Simulation summary

Ba4PN (P2/m) was studied in BEEF-vdW, where its DOS near EF (about ±0.2 eV) equals 0.565 states/eV per atom.